sapphire (Al2O3), La atom occupying an Al lattice site paired with an Y atom occupying an Al lattice site, ground-state configuration in each charge state
functional: DD-r²SCAN
remark: not checked against measurements
trace of the relaxation volume tensor for q = +1, E_F at the VBM: 29.7 Å3
defect relaxation volume in charge state +1 at E_F = E_CBM: 37.7 Å3

wurtzite AlN, B atom occupying an Al lattice site paired with a Zr atom occupying an Al lattice site, ground-state configuration in each charge state
functional: HSE
remark: not checked against measurements
trace of the relaxation volume tensor for q = -1, E_F at the VBM: 4.6 Å3
defect relaxation volume in charge state -1 at E_F = E_CBM: -2.4 Å3
linear strain dependence of the formation energy under in-plane biaxial tension on (001), defect charge -1, Fermi level pinned at the valence band edge: -269 meV/%
dE_f/dε for uniaxial stress ∥ [100] (ε > 0 in tension, q = -1, E_F = E_VBM, min. over orientations): -142 meV/%
max. dE_f/dε over orientations (uniaxial stress ∥ [100], tensile ε > 0, q = -1, E_F = E_VBM): -3 meV/%

monoclinic HfO2 [P21/c], La on Hf's site next to S on O's site, in its lowest form at each charge
functional: r²SCAN
remark: not checked against measurements
trace of the relaxation volume tensor for q = +1, E_F at the VBM: 19.3 Å3
defect relaxation volume in charge state +1 at E_F = E_CBM: 20.2 Å3
linear strain dependence of the formation energy under in-plane biaxial tension on (001), defect charge +1, Fermi level pinned at the valence band edge: -496 meV/%
strain derivative of the defect formation energy under uniaxial tension along [100], charge state +1, Fermi level at the VBM: -140 meV/%

beta-Ga2O3 [C2/m], Ti atom occupying a Ga lattice site paired with a Zn atom occupying a Ga lattice site, ground-state configuration in each charge state
functional: r²SCAN
remark: not checked against measurements
V_rel (q = 0): 4.7 Å3
strain derivative of the formation energy in charge state 0 under tensile biaxial strain in the (001) plane: -73 meV/%
formation energy change per unit tensile strain under [100] uniaxial stress, defect charge 0: -16 meV/%

zinc-blende GaAs [F-43m], interstitial vanadium (V, which isn't a vacancy), in the lowest form on its migration path
functional: GGA-PBEsol
remark: the same calculation in r2SCAN missed its lab check
trace of the relaxation volume tensor for q = +2, E_F at the VBM: 11.3 Å3
defect relaxation volume in charge state +2 at E_F = E_CBM: 45.5 Å3

4H-SiC, B atom occupying a Si lattice site paired with a Be atom occupying a Si lattice site, ground-state configuration in each charge state
functional: r²SCAN
remark: the pair may not be bound; not checked against measurements
trace of the relaxation volume tensor for q = -2, E_F at the VBM: -6.0 Å3
defect relaxation volume in charge state -2 at E_F = E_CBM: -6.7 Å3
linear strain dependence of the formation energy under in-plane biaxial tension on (001), defect charge -2, Fermi level pinned at the valence band edge: 224 meV/%
dE_f/dε for uniaxial stress ∥ [100] (ε > 0 in tension, q = -2, E_F = E_VBM, min. over orientations): 80 meV/%
max. dE_f/dε over orientations (uniaxial stress ∥ [100], tensile ε > 0, q = -2, E_F = E_VBM): 96 meV/%

alpha-quartz SiO2 [P3221], Ga on Si's site next to N on O's site, in its lowest form at each charge
functional: HSE
remark: depends on the cell's size; not checked against measurements
trace of the relaxation volume tensor for q = +1, E_F at the VBM: -5.6 Å3
defect relaxation volume in charge state +1 at E_F = E_CBM: 11.2 Å3

baddeleyite (ZrO2), Nb atom occupying a Zr lattice site paired with an Y atom occupying a Zr lattice site, ground-state configuration in each charge state
functional: HSE
remark: not checked against measurements
V_rel (q = 0): 2.4 Å3
strain derivative of the formation energy in charge state 0 under tensile biaxial strain in the (001) plane: -26 meV/%
formation energy change per unit tensile strain under [100] uniaxial stress, defect charge 0: -11 meV/%